We ran scalar-relativistic r2SCAN on an isolated neutral Ti–V atom pair (lowest electronic state found, the interaction energy over the bare nuclei's repulsion) (remark: not checked against measurements) and found that its screening function at r = 0.5 Å is 0.0664, its screening function at r = 0.6 Å is 0.0437 and its screening function at r = 0.7 Å is 0.0273.
We ran PBEsol ΔSCF on r2SCAN+rVV10 geometries on a C atom (bonded to 3 H and C) of intact adsorbed EtI on uncovered (0001) face of ruthenium (coverage 0.99 per nm²) (remark: not checked against measurements; at best metastable, as a reacted form is lower) and found that its core-level C 1s binding-energy shift (relative to C bonded to 3 H and C in gaseous EtI, after adding the adsorbate-free surface's work function) is -1.20 eV.